First-principles data

DFT (r2SCAN) predicts that VW3O8 [Immm] (-1.2% uniaxial strain along [001]) has a volume of 11 Å³ per atom.
DFT-PBEsol predicts that γ-MoNi3 has an elastic Debye temperature of 475.7 K.
MS-PBEl predicts that Cu2GaMnSe4 [I-42m] has a net moment of 0.5 μB per atom.
SCAN+rVV10 predicts that YAgAl [C2/m] has an energy of formation of -0.5 eV per atom.
MACE-MPA-0 (machine-learned potential) gives SrV10O15 [Cmce] (+3% uniaxial strain along [010], other dimensions held) (remark: doubtful: it relaxed to a cell whose proportions differ from the given one's by over 8%; without LO-TO splitting) a top optical phonon of 505 cm⁻¹.
PET-OMat-S (machine-learned potential) gives CaCd2AsSb [P3m1] (on the lattice of CaMg2AsSb) a shear modulus (Hill average) of 23.36 GPa, a Young's modulus (Hill average) of 60.35 GPa, an elastic constant C11 of 87.53 GPa, an elastic constant C12 of 36.90 GPa, an elastic constant C13 of 29.12 GPa and an elastic constant C33 of 72.82 GPa.
r²SCAN-L predicts that NbSnS4 [Pmmn] (remark: doubtful: it includes the strain energy of another functional's geometry) has an energy of formation of -0.6 eV per atom.
MACE-MPA-0 (machine-learned potential) gives Tl2CoSnTe4 [I-42m] an energy of formation of -0.2 eV per atom.
hybrid DFT (HSE06) gives Au2InGaS4 [I-42m] a calculated smallest direct gap of 0.490 eV.
DFT (r2SCAN) gives Zr2InB [R-3m] a volume of 20 Å³ per atom.
SevenNet-l3i5 (machine-learned potential) gives ScTe2 [Immm] a shear modulus (Hill average) of 16.37 GPa, a Young's modulus (Hill average) of 43.60 GPa, a Poisson's ratio (Hill average) of 0.332, a longitudinal speed of sound in a polycrystal of 3.312 km/s, a transverse speed of sound in a polycrystal of 1.661 km/s and an elastic Debye temperature of 182.7 K.
DFT (r2SCAN) gives HfSn3O8 [P2] a volume of 12 Å³ per atom.